Computed values

1. alpha-quartz SiO2 (P3221), F on O's site next to Hf on Si's site, charge 0, spin 1/2, about C1 symmetry, nucleus: Hf with 3 O at 1.91 to 1.92 Å and 1 F at 1.99 Å, part of the defect, 2.94 Å from the atom with the most spin: DD-PBE0 on HSE06 geometries (remark: this charge is never the stable one; the isotropic part lacks core polarization) isotropic hyperfine coupling constant of ¹⁷⁷Hf 158 MHz, ¹⁷⁷Hf dipolar HFC A_dip (A∥ = A_iso + 2A_dip) 17.0 MHz